monoclinic K2AcSbS4 [P2/m] was studied in PET-OMat-S (machine-learned potential), where its min. optical phonon freq. at Γ (imag. as negative) equals -99.75 cm-1.

Within r²SCAN+D3(BJ), 2H beta-GaSe (at 0.5 GPa) (remark: doubtful: the differences between the cells may be largely numerical noise or rounding) is found to have a min. optical phonon freq. at Γ (imag. as negative) of 27.78 cm-1.

Within DFT-PBEsol, MgCd2ZnTe4 [P-42m] is found to have a min. optical phonon freq. at Γ (imag. as negative) of 34.38 cm-1.

rhombohedral ZnSiSe3 [R-3] was studied in DFT (r2SCAN), where its min. optical phonon freq. at Γ (imag. as negative) equals 67.58 cm-1, its average high-frequency dielectric constant equals 8.106 and its n∞ (orientational average) equals 2.847.

BaAl2O4 [P6322] (+1.5% uniaxial strain along [1-100]) was studied in PET-MAD-S 1.6+D3(BJ) (machine-learned potential), where its min. optical phonon freq. at Γ (imag. as negative) equals 58.73 cm-1.

RuCo2GeSi2 [P4mm] was studied in DFT (r2SCAN), where its min. optical phonon freq. at Γ (imag. as negative) equals 106.2 cm-1.

trigonal GaSb2BAs4 [P3m1] was studied in rev-vdW-DF2, where its min. optical phonon freq. at Γ (imag. as negative) equals -31.23 cm-1.

AgAl7 [Cmmm] was studied in DFT-PBEsol, where its min. optical phonon freq. at Γ (imag. as negative) equals 79.95 cm-1, its λe-ph equals 0.435 and its electronic mean free path ℓ at 300 K equals 13.64 nm.

1T-PtS2 [P-3m1] (-1.5% biaxial strain in the (10-10) plane) was studied in rVV10, where its min. optical phonon freq. at Γ (imag. as negative) equals 274.6 cm-1.

tetragonal Na6S2Se [I4/mmm] was studied in DFT-PBEsol, where its min. optical phonon freq. at Γ (imag. as negative) equals 81.04 cm-1, its average high-frequency dielectric constant equals 3.696, its mean κ_lat (T = 300 K) equals 3.151 W/mK, its in-plane (⊥ c) lattice thermal conductivity at 300 K equals 3.506 W/mK, its κL,c(300 K) equals 2.441 W/mK and its orientation-averaged phonon thermal conductivity at 300 K for isotopically pure material equals 3.167 W/mK.

tetragonal ordered Zn0.5Cd0.5O [P4/mmm] (+3.6% [001] uniaxial strain, lateral dimensions fixed) was studied in DFT (r2SCAN), where its min. optical phonon freq. at Γ (imag. as negative) equals -174.7 cm-1.

trigonal MgIn2SnO6 [P-3m1] was studied in r²SCAN+D3(BJ), where its min. optical phonon freq. at Γ (imag. as negative) equals 48.80 cm-1.